According to r2SCAN+rVV10, NdVO4 (I41/amd) (remark: the highest polar mode's) has a TO phonon frequency at Γ of 818 cm-1.
According to GGA-PBE, CaO has a TO phonon frequency at Γ of 255 cm-1. When it is measured, the zone-centre TO phonon is 295 cm⁻¹.